Calculated properties

Q: What does DFT-r2SCAN give for ScHfCo2Al4 in Amm2 (remark: metallic, and in good metals electrons carry most of the heat)?
A: The Pugh's ratio B/G is 1.84, the compressional wave velocity is 6.13 km/s, the shear sound velocity is 3.44 km/s, the Debye sound velocity vD is 3.83 km/s, the θ_Debye is 458 K and the glass limit of κ_lat is 1.2 W/(m K).

Task: estimate the r²SCAN+U result for NiGaF6 in R-3.
Answer: Pugh's ratio B/G 0.96, compressional wave velocity 4.98 km/s, shear sound velocity 3.29 km/s, Debye sound velocity vD 3.60 km/s, θ_Debye 477 K and glass limit of κ_lat 1.3 W/(m K)

Q: What does r²SCAN+U+rVV10 give for CdCl2-type NiCl₂ in R3̄m, rhombohedral?
A: The Pugh's ratio B/G is 1.72, the compressional wave velocity is 3.92 km/s, the shear sound velocity is 2.24 km/s, the Debye sound velocity vD is 2.49 km/s, the θ_Debye is 274 K and the glass limit of κ_lat is 0.64 W/(m K).

Q: What does r²SCAN+U give for HoFeO3 in Pnma?
A: The Pugh's ratio B/G is 2.14, the compressional wave velocity is 6.34 km/s, the shear sound velocity is 3.40 km/s, the Debye sound velocity vD is 3.80 km/s, the θ_Debye is 506 K and the glass limit of κ_lat is 1.5 W/(m K).

Task: estimate the r²SCAN+rVV10 result for C₅H₉N₉O₂S in P1̄, triclinic.
Answer: Pugh's ratio B/G 2.38, compressional wave velocity 4.00 km/s, shear sound velocity 2.08 km/s, Debye sound velocity vD 2.32 km/s, θ_Debye 326 K and glass limit of κ_lat 1.0 W/(m K)

Task: estimate the DFT-r2SCAN result for Y₆Au₅Ga in Immm, orthorhombic (remark: metallic, and in good metals electrons carry most of the heat).
Answer: Pugh's ratio B/G 2.60, compressional wave velocity 3.78 km/s, shear sound velocity 1.91 km/s, Debye sound velocity vD 2.14 km/s, θ_Debye 224 K and glass limit of κ_lat 0.52 W/(m K)

Task: estimate the DFT-r2SCAN result for ZrNi₄Zn₈ in I4/mmm, tetragonal (remark: metallic, and in good metals electrons carry most of the heat).
Answer: Pugh's ratio B/G 2.18, compressional wave velocity 5.22 km/s, shear sound velocity 2.78 km/s, Debye sound velocity vD 3.11 km/s, θ_Debye 391 K and glass limit of κ_lat 1.1 W/(m K)

Q: What does r²SCAN+U give for LiNi₂P₃O₁₀ in P2₁/m, monoclinic?
A: The Pugh's ratio B/G is 1.93, the compressional wave velocity is 7.41 km/s, the shear sound velocity is 4.10 km/s, the Debye sound velocity vD is 4.57 km/s, the θ_Debye is 620 K and the glass limit of κ_lat is 1.8 W/(m K).

Q: What does DFT-r2SCAN give for Ag₅Bi₂O₆ in P3̄1m, trigonal (remark: metallic, and in good metals electrons carry most of the heat)?
A: The Pugh's ratio B/G is 8.00, the compressional wave velocity is 3.73 km/s, the shear sound velocity is 1.22 km/s, the Debye sound velocity vD is 1.39 km/s, the θ_Debye is 165 K and the glass limit of κ_lat is 0.54 W/(m K).

Q: What does DFT-r2SCAN give for Tb₃ONSe₂ in C2/m, monoclinic?
A: The Pugh's ratio B/G is 1.77, the compressional wave velocity is 4.34 km/s, the shear sound velocity is 2.46 km/s, the Debye sound velocity vD is 2.74 km/s, the θ_Debye is 296 K and the glass limit of κ_lat is 0.68 W/(m K).

Task: estimate the r²SCAN+rVV10 result for BaLa₄S₅ in C2/m, monoclinic (remark: metallic, and in good metals electrons carry most of the heat).
Answer: Pugh's ratio B/G 1.91, compressional wave velocity 4.94 km/s, shear sound velocity 2.74 km/s, Debye sound velocity vD 3.06 km/s, θ_Debye 306 K and glass limit of κ_lat 0.65 W/(m K)

Task: estimate the DFT-r2SCAN result for TiV₃Mo₄ in P4/mmm, tetragonal (remark: metallic, and in good metals electrons carry most of the heat).
Answer: Pugh's ratio B/G 5.86, compressional wave velocity 5.69 km/s, shear sound velocity 2.12 km/s, Debye sound velocity vD 2.41 km/s, θ_Debye 293 K and glass limit of κ_lat 0.93 W/(m K)

Task: estimate the DFT-r2SCAN result for Rb₃AsO₄ in Pnma, orthorhombic.
Answer: Pugh's ratio B/G 2.19, compressional wave velocity 3.75 km/s, shear sound velocity 2.00 km/s, Debye sound velocity vD 2.23 km/s, θ_Debye 243 K and glass limit of κ_lat 0.58 W/(m K)

Task: estimate the DFT-r2SCAN result for Bi₃Pt₃O₁₁ in Pn3̄, cubic (remark: metallic, and in good metals electrons carry most of the heat).
Answer: Pugh's ratio B/G 2.51, compressional wave velocity 4.72 km/s, shear sound velocity 2.41 km/s, Debye sound velocity vD 2.70 km/s, θ_Debye 349 K and glass limit of κ_lat 1.0 W/(m K)

Task: estimate the DFT-r2SCAN result for Y₃Bi₅O₁₂ in I4̄3m, cubic.
Answer: Pugh's ratio B/G 1.65, compressional wave velocity 4.09 km/s, shear sound velocity 2.37 km/s, Debye sound velocity vD 2.63 km/s, θ_Debye 306 K and glass limit of κ_lat 0.75 W/(m K)

Q: What does DFT-r2SCAN give for CaAgSn in P6̄m2, hexagonal (remark: metallic, and in good metals electrons carry most of the heat)?
A: The Pugh's ratio B/G is 1.61, the compressional wave velocity is 4.01 km/s, the shear sound velocity is 2.34 km/s, the Debye sound velocity vD is 2.59 km/s, the θ_Debye is 266 K and the glass limit of κ_lat is 0.57 W/(m K).